CsVS2 [C2/c], under uniaxial strain of -3% in the [010] direction; r2SCAN; highest spin moment of any atom: 0.000 Bohr magnetons